Simulation summary

| crystal | space group | method | enthalpy of formation [eV/atom] |
|---|---|---|---|
| Cu6WSiS8 | P63mc, No. 186 | DFT-r2SCAN | -0.54 |
| Ba2TeS | P4/mmm | r²SCAN+rVV10 | -2.19 |
| silver indium molybdate | P-3m1, No. 164 | DFT-r2SCAN | -1.80 |
| C20H8N2S4 | P21, No. 4 | r²SCAN+rVV10 | 0.10 |
| Sr2CuAuAl4 | Amm2, No. 38 | DFT-r2SCAN | -0.45 |
| Na5Nd4Si4O16F | I-4, No. 82 | DFT-r2SCAN | -3.14 |
| CsBe2InF8 | C2/m, No. 12 | DFT-r2SCAN | -3.22 |
| CsHBrF | Pm, No. 6 | r²SCAN+rVV10 | -1.85 |
| ZnMoF6 | P-31c, No. 163 | r²SCAN+U | -2.68 |
| C14H8N2O9Ru3 | P-1, No. 2 | r²SCAN+rVV10 | -0.41 |
| TiRhAs | P-62m, No. 189 | DFT-r2SCAN | -0.91 |
| Y2PTe | R3m, No. 160 | r²SCAN+rVV10 | -1.78 |
| Sr2ZnGa3Al4 | P-4m2, No. 115 | DFT-r2SCAN | -0.39 |
| Na3(NO3)(SO4)·H2O | P21/m | r²SCAN+rVV10 | -1.50 |
| V9O22 | P21/m, No. 11 | r²SCAN+U | -2.28 |
| Ba2CuMgMo2F14 | C2/c, No. 15 | r²SCAN+U | -3.23 |
| Gd2CBr2 | P-3m1, No. 164 | r²SCAN+rVV10 | -1.46 |
| TlAl(CO3)2 | R-3 | DFT-r2SCAN | -1.85 |
| CsAgZrS3 | P21/m, No. 11 | r²SCAN+rVV10 | -1.41 |
| Mg4Ag3Ga4 | C2/m, No. 12 | DFT-r2SCAN | -0.13 |
| Cr2Pt6B | Fm-3m, No. 225 | DFT-r2SCAN | -0.34 |
| LaPtCu4 | F-43m, No. 216 | DFT-r2SCAN | -0.31 |
| FrLuHgS3 | Cmcm, No. 63 | r²SCAN+rVV10 | -1.46 |
| Ruddlesden-Popper Sr4Ru3O10 | I4/mmm, No. 139 | DFT-r2SCAN | -2.17 |
| Cs3InO3 | C2/m, No. 12 | r²SCAN+rVV10 | -1.59 |
| CuPdO3 | P-1, No. 2 | DFT-r2SCAN | -0.56 |
| Pd4GaSi | Pnma, No. 62 | DFT-r2SCAN | -0.67 |
| Ag4InSb | F-43m, No. 216 | DFT-r2SCAN | 0.09 |
| Ra2GaHP4O14 | P-1, No. 2 | DFT-r2SCAN | -2.58 |
| Ac2MnSnO6 | C2/m, No. 12 | r²SCAN+U | -2.93 |
| Y4GaAsS2 | P2/m, No. 10 | DFT-r2SCAN | -1.76 |
| NdAgPb | P63mc, No. 186 | DFT-r2SCAN | -0.58 |